When ordered LaSb0.5As0.5 (P4/mmm) is calculated with rev-vdW-DF2 (remark: doubtful: it includes the strain energy of another functional's geometry), the mixing energy relative to LaSb and LaAs in the Fm-3m structure is 49.90 meV/atom.